Compound	System	Theory	Remark	Result
reaction Ti(N(CH3)2)2(NH3)Cl* → Ti(N(CH3)2)2(NH3)* + Cl* on N/Ti-terminated TiN(100)	-	rev-vdW-DF2	this method puts whole depositions too far uphill	surface reaction energy ΔE, each adsorbate in its own cell 0.75 eV
stack of orthorhombic Hf0.5Zr0.5O2 between W(001) electrodes	interface number 1	HSE06 hybrid DFT	one small model of the interface; this method failed its lab check	n-type Schottky barrier height (metal Fermi level to oxide CBM) 1.09 eV
dissociation of adsorbed RhCl(PF₃)₂ into adsorbed Rh(PF₃)₂ and Cl on H-precovered Rh(111) (12.7 H atoms per nm²)	slab area 1.57 × 10⁻¹⁴ cm² per cell	RPBE//rev-vdW-DF2	-	activation energy from the adsorbed reactant 0.27 eV; apparent activation energy relative to the gas-phase reactant -0.90 eV; TS energy shift, covered minus clean surface, gas-referenced 0.72 eV
gaseous TiCl(OEt)	name: chloro(ethoxo)titanium	binary-encounter-Bethe (BEB) theory on Hartree-Fock orbitals with an ωB97M-V threshold	not checked against measurements; Hartree-Fock's electronic state may differ from DFT's	Maxwellian-averaged ionization rate coefficient at an electron temperature of 2 eV 4.1e-16 m³/s; Maxwellian-averaged ionization rate coefficient at an electron temperature of 3 eV 2.9e-15 m³/s; Maxwellian-averaged ionization rate coefficient at an electron temperature of 5 eV 1.8e-14 m³/s; Maxwellian-averaged ionization rate coefficient at an electron temperature of 10 eV 9.2e-14 m³/s